First-principles data

Ba3Sr4O7 in Immm, neutral O vacancy defect, 4j site at (0.5, 0, 0.07), O-rich conditions by r²SCAN => defect formation energy without geometry optimisation 6.86 eV
YRuGa3 in Pm-3m, neutral Ru vacancy defect, in the ruthenium-rich limit by r²SCAN => defect formation energy without geometry optimisation 2.33 eV, net moment change 0.0 μB
NbOBr2 in C2, neutral Nb vacancy defect, in the niobium-rich limit by r2SCAN+rVV10 => defect formation energy without geometry optimisation 9.57 eV, net moment change 1 μB
La3Ir2 in R-3, neutral Ir vacancy defect, in the iridium-rich limit by r²SCAN => defect formation energy without geometry optimisation 1.77 eV
V2O5 in C2/m, neutral O vacancy defect, under O-rich conditions, 4i site with fractional coordinates 0.15, 0, 0.48 by r2SCAN+rVV10 => defect formation energy without geometry optimisation 3.75 eV, net moment change 1.9 μB
Co2Ga2Ge in P-3m1, neutral Co vacancy defect, in the cobalt-rich limit by r²SCAN => defect formation energy without geometry optimisation 0.37 eV, net moment change 0.0 μB
YCu2Ge2 in I4/mmm, neutral Cu vacancy defect, in the copper-rich limit by r²SCAN => defect formation energy without geometry optimisation 0.82 eV, net moment change 0.0 μB
Ca3CuIrO6 in C2/c, neutral Ca vacancy defect, 8f site at (0.19, 0.42, 0.38), Ca-rich conditions by r²SCAN => defect formation energy without geometry optimisation 7.27 eV, net moment change 0.0 μB